C on the La site (C_La) in hexagonal La2O3 [P-3m1, trigonal] (charge +1, at a 4-fold site of O, 4-fold site of O and a 4-fold site of O, C1 symmetry, local vibrational mode: the 3rd highest of 6, mostly of atoms other than the defect's C) was studied in r2SCAN (remark: the structure may be metastable in r2SCAN), where its fraction of the mode's kinetic energy on one O atom 1.31 Å from the defect C atom equals 0.34, its fraction of the mode's kinetic energy on an O atom 1.30 Å from the defect's C (larger fraction of 2 such atoms) equals 0.33 and its fraction of the mode's kinetic energy on an O atom 1.30 Å from the defect's C (smaller fraction of 2 such atoms) equals 0.33. Within HSE06, La on Al's site next to interstitial Cu in α-Al2O3 [R-3c] (charge +3, spin 1, about C1 symmetry, nucleus: Cu with 6 O at 1.87 to 1.93 Å and 1 Al at 2.27 Å, part of the defect and with the most spin) is found to have an integrated spin magnetization in the atom's Voronoi volume of 1.002 electrons, a PAW-sphere s spin population of the atom of -0.010 electrons, a p-projected spin magnetization within the atom's PAW sphere of -0.018 electrons and an integrated d spin density inside the atomic PAW sphere of 1.028 electrons. Within rev-vdW-DF2, SiH4* → SiH3* + H* on Mo(110) already carrying 2.7 × 10¹⁴ N(CH3)2/cm² (in-plane cell area 1.12 nm²) (remark: not checked against measurements; an adsorbed state may be short-lived; it may split as it lands) is found to have an energy of reaction with all species adsorbed separately of -0.42 eV. The Y-H pair (Y_Zr–H_i) in ordered Hf0.5Zr0.5O2 [Pc, monoclinic] (M_tot = 0 μ_B at q = 0, M_tot = 1 μ_B at q = -1) was studied in DD-r²SCAN (remark: one charge is never the lowest (negative U)), where its generalised configuration coordinate offset ΔQ between the 0 and -1 charge states equals 1.98 amu^½ Å and its maximum displacement of any atom between the q = 0 and q = -1 geometries equals 0.47 Å. Within PBEsol with a finer k-mesh on r²SCAN+rVV10 geometries, a short-circuited metal-ferroelectric-metal capacitor with (001)-oriented Pca21 Hf0.5Zr0.5O2 and RuAl(110) electrodes (8 cation planes thick, ordered alloy, CsCl-type RuAl strained to fit the film, abrupt single-domain model, polarization counted from cubic fluorite, with 1/2 O added and 1/2 H added for each outermost cation at its top interface, polarized toward the top interface) (remark: the same calculation in HSE06 missed its lab check) is found to have an EC − EF at the interface that the polarisation points away from of 1.40 eV, an n-type SBH (polarization into the interface) of 1.63 eV, a depth of the valence-band maximum below the electrode Fermi level (P away from the interface) of 2.64 eV and a hole barrier Φh at the interface with positive bound polarization charge of 2.41 eV. near-surface outward diffusion of atomic N in the Al-terminated NiAl(100) slab (7 N* per cell, areal density 10.6 nm⁻², weakest-binding N emerging from its minimum-energy site ≤ 2.15 Å deep to its minimum-energy surface site, other N* staying adsorbed) was studied in rev-vdW-DF2 (remark: not checked against measurements; metastable, as a structure with another adatom moved lies lower; not the effective barrier, as the route passes a lower minimum that would trap the atom), where its transition-state energy relative to the initial state, excluding zero-point energy equals 3.33 eV. chlorine interstitial defect in a-In-Zn-O, In/Zn = 1/2 (charge -1, as a chloride ion, with Cl bonded to Zn at 2.34 Å, Zn at 2.40 Å, Zn at 2.45 Å, In at 2.94 Å) was studied in r2SCAN (remark: a learned potential made the glass; a lower form exists), where its highest harmonic wavenumber of the defect with the host atoms frozen equals 250 cm-1 and its net Bader charge of that chlorine atom equals -0.64 e. Within r²SCAN+rVV10 with PBEsol's Born charges and ε∞, perovskite SrZrO3 with 2 N substituting for O and 1 O vacancy per 8 formula units (most stable configuration found, fully relaxed, P1 symmetry, pseudocubic a ≤ b ≤ c, clamped single-domain values at 0 K) (remark: this method missed its lab check; the cell is polar, so this may be a frozen ferroelectric's response) is found to have a smallest principal component of the static permittivity tensor of 27.9, an intermediate principal static relative permittivity of 31.7 and a largest principal static dielectric constant of 39.0. The reaction AsH3(g) + Cl* → AsH2* + HCl(g) (exchange with a surface group; the molecule's H atom bonds to the surface group's Cl atom, and the rest of the molecule stays on the surface) at a surface In atom on otherwise bare InAs(110) (adjacent As-H group, surface supercell of 1.57 nm²) was studied in ωB97M-V//r²SCAN+rVV10 (remark: not checked against measurements; no saddle was found), where its Ea from the adsorbed state equals 1.45 eV. the aqueous equilibrium [Ga(H2O)6]³⁺ + C5H7NO4²⁻ ⇌ [Ga(C5H7NO4)(H2O)3]⁺ + 3 H2O (ligand, in any protonation state: L-glutamate) was studied in ωB97M-V/C-PCM//B3LYP-D4 with no outer waters (remark: the same calculation in ωB97M-V/SMD missed its lab check), where its lg K for complex formation at 25 °C equals 46.3. the reaction cyclo[C(CH3)CH2CH2CHCH]* → MeCpH* + H* on Si-terminated ZrSi2(021) (axes c < a < b) (MeCpH: 1-methylcyclopentadiene) was studied in harmonic transition-state theory on optB88-vdW//rev-vdW-DF2 (remark: the same calculation in rev-vdW-DF2 missed its lab check on barriers), where its decadic logarithm of the forward rate coefficient in s⁻¹ at 200 °C equals 1.9, its decadic logarithm of the forward rate coefficient in s⁻¹ at 300 °C equals 3.9, its decadic logarithm of the forward rate coefficient in s⁻¹ at 400 °C equals 5.2 and its log10 kb (s⁻¹ per site, unit coverages) at 300 °C equals 3.1. Within binary-encounter-Bethe (BEB) theory on Hartree-Fock orbitals with an ωB97M-V threshold, gaseous CClI3 (name: chlorotriiodomethane) (remark: this method missed its lab check) is found to have a maximum total EI cross section of 19.8 Å². Within harmonic transition-state theory on r²SCAN+rVV10//rev-vdW-DF2, the reaction Al(CH3CH(CH2)CH3)(iPr-amd)* → Al(CH3CH(CH2)CH3)* + iPr-amd* on Al-terminated Ni2Al3(10-11) (iPr-amd: N,N'-diisopropylacetamidinate) (remark: the same calculation in rev-vdW-DF2 missed its lab check on barriers) is found to have a decadic logarithm of the forward rate coefficient in s⁻¹ at 200 °C of 0.1, a decadic logarithm of the forward rate coefficient in s⁻¹ at 300 °C of 2.6, a decadic logarithm of the forward rate coefficient in s⁻¹ at 400 °C of 4.3 and a log10 kb (s⁻¹ per site, unit coverages) at 300 °C of -0.1. Within ωB97X-D3(BJ), the transition state of the gas-phase protolysis TaH3Cp2 + PH3 → TaH3(PH2)Cp + CpH (S = 0 pathway) is found to have a magnitude of ν_imag of 876 cm-1 and a total Hirshfeld charge of the reactant 1 fragment of 0.04 e. Within PBEsol on HSE06 geometries, Li on Al's site next to interstitial H in wurtzite AlN [P63mc] (charge 0, spin 1/2, about Cs symmetry, nucleus: Al with 4 N at 1.88 to 1.90 Å, 4.63 Å from the atom with the most spin, mean of 2 alike) is found to have an e²qQ/h of ²⁷Al of -1.85 MHz and an integrated spin magnetization in the atom's Voronoi volume of 0.004 electrons. Within rev-vdW-DF2 on r²SCAN+rVV10 geometries, one N atom on free-standing monolayer h-BN with a 21.8° tilt grain boundary of pentagons and heptagons containing B–B bonds (at the permeation transition state, relaxed defect with two inequivalent sides, one labeled upper) (remark: bonds of the sheet break open; changing places with one of the sheet's atoms may be far easier) is found to have a total magnetization of 1 μ_B.